DFT results

Q: What does r2SCAN-D4//ωB97X-D3(BJ) give for the gas-phase electron-impact dissociative ionization GeF(OH) + e⁻ → OH⁺ + GeF + 2e⁻ (remark: not checked against measurements)?
A: The thermochemical threshold at 0 K is 17.55 eV.